Simulation summary

1T-ZrSe2 [P-3m1]
functional: r2SCAN+D3(BJ)
G_VRH: 24.06 GPa
E_Hill: 58.54 GPa
energy relative to the P21/c phase: -87.73 meV per atom
νH: 0.216